| Crystal | Symmetry | Functional | Result |
|---|---|---|---|
| orthorhombic Ta2NbW13 intermetallic | Amm2 | r2SCAN meta-GGA | Nb–neighbour distance averaged over the 8 closest atoms 2.776 Å |
| orthorhombic Nb3V2W3 intermetallic | Cmmm | r2SCAN meta-GGA | Nb–neighbour distance averaged over the 8 closest atoms 2.761 Å |
| orthorhombic ordered Ta1.5Nb0.5Ru3 | Amm2 | r2SCAN meta-GGA | Nb–neighbour distance averaged over the 8 closest atoms 2.687 Å |
| orthorhombic Nb4VW3 intermetallic | Cmmm | r2SCAN meta-GGA | Nb–neighbour distance averaged over the 8 closest atoms 2.777 Å |
| orthorhombic Ta2W6NbMo intermetallic | Amm2 | r2SCAN meta-GGA | Nb–neighbour distance averaged over the 8 closest atoms 2.775 Å |
| Ta11NbSe48I4 | P2 | GGA-PBEsol | Nb–neighbour distance averaged over the 8 closest atoms 2.653 Å; Ta–neighbour distance averaged over the 8 closest atoms 2.647 Å |
| Hf2Zr2TaNb3Sn4 | C2 | r2SCAN meta-GGA | Nb–neighbour distance averaged over the 8 closest atoms 2.901 Å; Ta–neighbour distance averaged over the 8 closest atoms 2.900 Å |
| orthorhombic ordered Ta0.5Nb2.5W2Mo2 | Amm2 | r2SCAN meta-GGA | Nb–neighbour distance averaged over the 8 closest atoms 2.807 Å |